Crystal & Space group & System & Theory & Remark & Result \\
\hline
alpha-Al2O3 & R-3c & Be on Al's site, charge 0, spin 1/2, about C1 symmetry, nucleus: Be with 3 O at 1.59 to 1.61 Å, part of the defect, 2.74 Å from the atom with the most spin & DD-PBE0 on HSE06 geometries & - & isotropic ⁹Be HFCC a$_{iso}$ 0.38 MHz; axial hyperfine constant (A∥ − a$_{iso}$)/2 of the ⁹Be nucleus -0.46 MHz; e²qQ/h (⁹Be) 1.98 MHz; spin density integrated over the atom's Voronoi cell -0.001 electrons \\
4H-SiC & P63mc & Be on Si's site, 4H polytype, charge -1, spin 1/2, on the hexagonal site of Si, about Cs symmetry, nucleus: Be with 3 C at 1.82 to 1.83 Å, part of the defect, 2.29 Å from the atom with the most spin & DD-PBE0 on HSE06 geometries & - & isotropic ⁹Be HFCC a$_{iso}$ 1.48 MHz; axial hyperfine constant (A∥ − a$_{iso}$)/2 of the ⁹Be nucleus -1.31 MHz; e²qQ/h (⁹Be) 1.66 MHz; spin density integrated over the atom's Voronoi cell 0.052 electrons \\
beta-gallium oxide & C2/m & Be$_\text{Ga}$–Si$_\text{Ga}$ complex, charge +1, spin 1/2, on the Ga site with 4 O at a mean 1.84 Å and the Ga site with 4 O at a mean 1.84 Å, about Cs symmetry, nucleus: Be with 3 O at 1.60 to 1.64 Å, part of the defect, 2.04 Å from the atom with the most spin & DD-PBE0 on HSE06 geometries & - & isotropic ⁹Be HFCC a$_{iso}$ 1.70 MHz; axial hyperfine constant (A∥ − a$_{iso}$)/2 of the ⁹Be nucleus -0.94 MHz; e²qQ/h (⁹Be) 1.49 MHz; spin density integrated over the atom's Voronoi cell -0.006 electrons \\
zinc-blende gallium arsenide & - & Be$_\text{Ga}$–V$_\text{As}$ complex, charge -1, spin 1/2, about Cs symmetry, nucleus: Be with 3 As at 2.20 to 2.21 Å, part of the defect, 4.31 Å from the atom with the most spin & hybrid DFT (HSE06) & this charge is never the stable one & isotropic ⁹Be HFCC a$_{iso}$ -0.03 MHz; axial hyperfine constant (A∥ − a$_{iso}$)/2 of the ⁹Be nucleus -0.09 MHz; e²qQ/h (⁹Be) 1.72 MHz; EFG asymmetry (V$_{xx}$ − V$_{yy}$)/V$_{zz}$ 0.03; spin density integrated over the atom's Voronoi cell 0.003 electrons \\